Computed values

Task: estimate the SevenNet-l3i5 (machine-learned potential) result for MnSr2O2Cl2 (I4/mmm) (remark: without LO-TO splitting).
Answer: top optical phonon 459 cm-1

Task: estimate the AM05 result for TiTaN2 (Cmc21).
Answer: volume 10.1 Å³/atom

Q: What does HSE06 give for YAcNa2S4 (P2/m) (pressure: 6 GPa)?
A: The lattice constant a is 6.680 Å, the lattice constant b is 4.053 Å, the lattice constant c is 7.058 Å, the density is 4.548 g/cm³, the mean distance to the nearest neighbour is 2.770 Å and the shortest distance from Y to its first shell of neighbours is 2.711 Å.

Q: What does HSE06+D3(BJ) give for Hf4ZrS9Te (P3m1) (+3% uniaxial strain along [11-20])?
A: The density of states within about 0.4 eV of the Fermi level is 0.148 states/eV per atom, the energy relative to the unstrained cell is 7.928 meV/atom and the uniaxial stress, positive in tension is 3.833 GPa.

Task: estimate the PBEsol result for LaFeGe3 (I4mm) (-2.25% biaxial strain in the (001) plane).
Answer: density of states within about 0.2 eV of the Fermi level 0.466 states/eV per atom, energy relative to the unstrained cell 12.25 meV/atom and mean in-plane stress, positive in tension -4.989 GPa

Task: estimate the PET-OMAD-S (machine-learned potential) result for Ca4SSe2Te (P-4m2).
Answer: energy of formation -1.70 eV/atom

Q: What does HSE06 give for Li2CsCl2I (P21/m)?
A: The mean electron mass is 0.41 m_e.

Q: What does PBEsol give for Rh3TiHf2 (P4/mmm)?
A: The volume is 16.0 Å³/atom.

Q: What does SevenNet-0 (machine-learned potential) give for GaIn3P3As (Amm2)?
A: The volume is 25.6 Å³/atom.

Q: What does LDA give for MgCo (Pm-3m)?
A: The energy of formation is 0.23 eV/atom.

Task: estimate the PBEsol result for Cu2SrBaSi2 (P-3m1) (keeping the BaCaCu2Si2 lattice).
Answer: phonon-limited resistivity at 300 K 27.0 μΩ cm

Task: estimate the r²SCAN result for IrPdCuGa (F-43m) (+2% biaxial strain in the (001) plane).
Answer: volume 13.6 Å³/atom

Task: estimate the HSE06 result for Cu2Cs2Cl2IBr (Amm2) (+3% uniaxial deformation along [001]).
Answer: theoretical smallest direct gap 3.256 eV, energy relative to the unstrained cell 1.244 meV/atom and uniaxial stress, positive in tension 0.400 GPa

Task: estimate the r²SCAN0+SOC result for PbGe2Si5 (Pmm2).
Answer: theoretical band gap 0.98 eV

Q: What does RPA@r²SCAN give for Ru3Nb (I4/mmm)?
A: The energy of formation is -0.09 eV/atom.

Q: What does HSE12s give for hcp Au (-1% uniaxial deformation along [11-20])?
A: The density of states within about 0.2 eV of the Fermi level is 0.257 states/eV per atom and the mean Fermi velocity is 14.67 10⁵ m/s.